First-principles data

Compound  Space group  Case  Method  Remark  Result
TiPtPd2Si4  Pm  +6.75% shear strain between [010] and [001]  PBE  -  density of states within about 0.2 eV of the Fermi level 0.527 states/eV per atom; energy relative to the unstrained cell 13.62 meV/atom; shear stress 4.217 GPa
Ag2Cu2Al  R3m  +3.6% uniaxial strain along [0001], other dimensions held  PBE  doubtful: the k-mesh, or the interpolation on it, may be too coarse  density of states within about 0.2 eV of the Fermi level 0.299 states/eV per atom
TaWO4  P-6m2  -  PBE  -  density of states within about 0.2 eV of the Fermi level 0.489 states/eV per atom
NbSi3C3Sn  Cm  in the GeSi3C3Sn lattice  PBE  -  density of states within about 0.2 eV of the Fermi level 0.395 states/eV per atom
magnesium silicon nitride (MgSiN2)  P-6m2  -  PBE+D3(BJ)  -  density of states within about 0.2 eV of the Fermi level 0.617 states/eV per atom; mean Fermi velocity 2.060 10⁵ m/s
Bi-IV  Cmce  +5.4% shear strain between [010] and [100]  PBE  doubtful: the k-mesh, or the interpolation on it, may be too coarse  density of states within about 0.2 eV of the Fermi level 0.550 states/eV per atom
CuZnO2  P3m1  -  PBE+D3(BJ)  -  density of states within about 0.2 eV of the Fermi level 0.652 states/eV per atom; mean Fermi velocity 2.181 10⁵ m/s
NiMo  P2/m  on the lattice of NiFe  WC  -  density of states within about 0.2 eV of the Fermi level 0.696 states/eV per atom
ordered TiSi0.5Ge0.5  Pmmm  -  PBE+SOC  -  density of states within about 0.2 eV of the Fermi level 0.606 states/eV per atom
TaWS4  P-6m2  -  PBEsol  -  density of states within about 0.2 eV of the Fermi level 0.386 states/eV per atom
TaWC2  R-3m  uniaxial strain ∥ [1-100]: -0.8%  PBEsol  -  density of states within about 0.2 eV of the Fermi level 0.368 states/eV per atom; mean Fermi velocity 7.623 10⁵ m/s; energy relative to the unstrained cell 1.072 meV/atom; uniaxial stress, positive in tension -3.953 GPa
AlB2-type TaB2  P6/mmm  -  PBEsol  -  density of states within about 0.2 eV of the Fermi level 0.336 states/eV per atom; mean Fermi velocity 8.792 10⁵ m/s